| crystal | symmetry | system | theory | calculated smallest valence-to-conduction band gap at the same k-point [eV] |
|---|---|---|---|---|
| Sr2PbB3P3O15 | C2 | +2% axial strain in the [100] direction | HSE06 | 6.846 |